First-principles data

NbCl<sub>4</sub> in C2/m, 600 K / r2SCAN+rVV10 / median free path ℓ of the phonons that carry heat 5.2 nm / thermal-conductivity-weighted median phonon group velocity 2.3 km s⁻¹ / κ-weighted median phonon relaxation time 1.9 ps
half-Heusler ErPtSb, 600 K / r²SCAN / median free path ℓ of the phonons that carry heat 14 nm / thermal-conductivity-weighted median phonon group velocity 1.8 km s⁻¹ / κ-weighted median phonon relaxation time 7.3 ps
KCdCl<sub>3</sub> in Pnma, 300 K / r2SCAN+rVV10 / median free path ℓ of the phonons that carry heat 7.7 nm / thermal-conductivity-weighted median phonon group velocity 1.6 km s⁻¹ / κ-weighted median phonon relaxation time 4.5 ps
Ca<sub>2</sub>MgSb<sub>2</sub> in Cmc2<sub>1</sub>, 600 K / r2SCAN+rVV10 / median free path ℓ of the phonons that carry heat 12 nm / thermal-conductivity-weighted median phonon group velocity 2.3 km s⁻¹ / κ-weighted median phonon relaxation time 4.0 ps
Al(IO<sub>3</sub>)<sub>3</sub> in P6<sub>3</sub>, 300 K / r²SCAN / median free path ℓ of the phonons that carry heat 29 nm / thermal-conductivity-weighted median phonon group velocity 2.2 km s⁻¹ / κ-weighted median phonon relaxation time 12 ps
Ba<sub>2</sub>ScGaS<sub>5</sub> in Cmc2<sub>1</sub>, 600 K / r2SCAN+rVV10 / median free path ℓ of the phonons that carry heat 14 nm / thermal-conductivity-weighted median phonon group velocity 2.2 km s⁻¹ / κ-weighted median phonon relaxation time 5.8 ps
BaNi(PO4)2 in P-3, at 300 K / r2SCAN+U / median free path ℓ of the phonons that carry heat 16 nm / thermal-conductivity-weighted median phonon group velocity 3.0 km s⁻¹ / κ-weighted median phonon relaxation time 6.3 ps
FeNbTe3 in P21/m, at 300 K / r2SCAN+rVV10 / median free path ℓ of the phonons that carry heat 38 nm / thermal-conductivity-weighted median phonon group velocity 1.6 km s⁻¹ / κ-weighted median phonon relaxation time 21 ps
CoIn<sub>2</sub>TeO<sub>8</sub> in Cmmm, 600 K / r2SCAN+U / median free path ℓ of the phonons that carry heat 8.4 nm / thermal-conductivity-weighted median phonon group velocity 3.5 km s⁻¹ / κ-weighted median phonon relaxation time 2.2 ps
Mg<sub>5</sub>CdS<sub>6</sub> in C2/m, 300 K / r²SCAN / median free path ℓ of the phonons that carry heat 22 nm / thermal-conductivity-weighted median phonon group velocity 3.4 km s⁻¹ / κ-weighted median phonon relaxation time 6.2 ps
γ-Ca<sub>2</sub>SiO<sub>4</sub>, 600 K / r²SCAN / median free path ℓ of the phonons that carry heat 13 nm / thermal-conductivity-weighted median phonon group velocity 3.7 km s⁻¹ / κ-weighted median phonon relaxation time 3.4 ps
CuBr<sub>2</sub> in C2/m, 300 K / r2SCAN+rVV10 / median free path ℓ of the phonons that carry heat 17 nm / thermal-conductivity-weighted median phonon group velocity 2.4 km s⁻¹ / κ-weighted median phonon relaxation time 7.1 ps
Hf<sub>3</sub>Ni<sub>3</sub>As<sub>4</sub> in I-43d, 300 K / r²SCAN / median free path ℓ of the phonons that carry heat 54 nm / thermal-conductivity-weighted median phonon group velocity 2.3 km s⁻¹ / κ-weighted median phonon relaxation time 23 ps
MnGa<sub>2</sub>S<sub>4</sub> in I-4, 300 K / r²SCAN / median free path ℓ of the phonons that carry heat 120 nm / thermal-conductivity-weighted median phonon group velocity 2.7 km s⁻¹ / κ-weighted median phonon relaxation time 41 ps
farringtonite-type MgCo<sub>2</sub>(PO<sub>4</sub>)<sub>2</sub>, 600 K / r2SCAN+U / median free path ℓ of the phonons that carry heat 9.0 nm / thermal-conductivity-weighted median phonon group velocity 2.9 km s⁻¹ / κ-weighted median phonon relaxation time 2.9 ps
Ba<sub>6</sub>PdS<sub>5</sub> in C2/m, 300 K / r2SCAN+rVV10 / median free path ℓ of the phonons that carry heat 76 nm / thermal-conductivity-weighted median phonon group velocity 1.9 km s⁻¹ / κ-weighted median phonon relaxation time 37 ps
Au3AsS3 in R3c, at 600 K / r²SCAN / median free path ℓ of the phonons that carry heat 2.2 nm / thermal-conductivity-weighted median phonon group velocity 0.73 km s⁻¹ / κ-weighted median phonon relaxation time 3.5 ps
NdOCl in P4/nmm, 300 K / r²SCAN / median free path ℓ of the phonons that carry heat 11 nm / thermal-conductivity-weighted median phonon group velocity 2.5 km s⁻¹ / κ-weighted median phonon relaxation time 5.1 ps
CaAlH5 in P21/c, at 600 K / r²SCAN / median free path ℓ of the phonons that carry heat 13 nm / thermal-conductivity-weighted median phonon group velocity 3.6 km s⁻¹ / κ-weighted median phonon relaxation time 2.6 ps
BiInSe<sub>2</sub> in R3m, 300 K / r2SCAN+rVV10 / median free path ℓ of the phonons that carry heat 12 nm / thermal-conductivity-weighted median phonon group velocity 1.3 km s⁻¹ / κ-weighted median phonon relaxation time 9.4 ps
Ba2P2Se6 in P21/c, at 300 K / r2SCAN+rVV10 / median free path ℓ of the phonons that carry heat 30 nm / thermal-conductivity-weighted median phonon group velocity 1.6 km s⁻¹ / κ-weighted median phonon relaxation time 16 ps
CuTi<sub>2</sub>O<sub>2</sub>(PO<sub>4</sub>)<sub>2</sub> in P2<sub>1</sub>/c, 300 K / r²SCAN / median free path ℓ of the phonons that carry heat 14 nm / thermal-conductivity-weighted median phonon group velocity 3.2 km s⁻¹ / κ-weighted median phonon relaxation time 4.4 ps
TaIrSi in F-43m, 600 K / r²SCAN / median free path ℓ of the phonons that carry heat 88 nm / thermal-conductivity-weighted median phonon group velocity 2.6 km s⁻¹ / κ-weighted median phonon relaxation time 27 ps
Zn<sub>3</sub>GaAlSe<sub>6</sub> in R3, 300 K / r²SCAN / median free path ℓ of the phonons that carry heat 140 nm / thermal-conductivity-weighted median phonon group velocity 2.1 km s⁻¹ / κ-weighted median phonon relaxation time 62 ps
Hf2Pd2GaSb in I-42d, at 600 K / r²SCAN / median free path ℓ of the phonons that carry heat 41 nm / thermal-conductivity-weighted median phonon group velocity 2.3 km s⁻¹ / κ-weighted median phonon relaxation time 13 ps
double perovskite Ca<sub>2</sub>FeOsO<sub>6</sub>, 600 K / r2SCAN+U / median free path ℓ of the phonons that carry heat 15 nm / thermal-conductivity-weighted median phonon group velocity 3.3 km s⁻¹ / κ-weighted median phonon relaxation time 3.7 ps
CuAlGeS<sub>4</sub> in I-4, 600 K / r²SCAN / median free path ℓ of the phonons that carry heat 65 nm / thermal-conductivity-weighted median phonon group velocity 2.9 km s⁻¹ / κ-weighted median phonon relaxation time 21 ps
BiMn3(BO3)4 in C2, at 600 K / r2SCAN+U / median free path ℓ of the phonons that carry heat 4.7 nm / thermal-conductivity-weighted median phonon group velocity 2.6 km s⁻¹ / κ-weighted median phonon relaxation time 2.5 ps
Tl2MnHf2Se6 in C2/m, at 300 K / r2SCAN+rVV10 / median free path ℓ of the phonons that carry heat 16 nm / thermal-conductivity-weighted median phonon group velocity 1.6 km s⁻¹ / κ-weighted median phonon relaxation time 11 ps
CsTbSiS4 in P212121, at 300 K / r2SCAN+rVV10 / median free path ℓ of the phonons that carry heat 14 nm / thermal-conductivity-weighted median phonon group velocity 1.6 km s⁻¹ / κ-weighted median phonon relaxation time 9.3 ps
Er<sub>2</sub>Sn<sub>2</sub>O<sub>7</sub> in Fd-3m, 300 K / r²SCAN / median free path ℓ of the phonons that carry heat 52 nm / thermal-conductivity-weighted median phonon group velocity 3.3 km s⁻¹ / κ-weighted median phonon relaxation time 11 ps
Fe<sub>6</sub>Ge<sub>5</sub> in C2/m, 600 K / r²SCAN / median free path ℓ of the phonons that carry heat 5.3 nm / thermal-conductivity-weighted median phonon group velocity 2.5 km s⁻¹ / κ-weighted median phonon relaxation time 1.9 ps